At the r²SCAN+U level, Ba2TiVO6 (I4/mmm) shows a hole eff. mass (ab plane) of 2.5 m0 and a c-axis hole effective mass of 17 m0.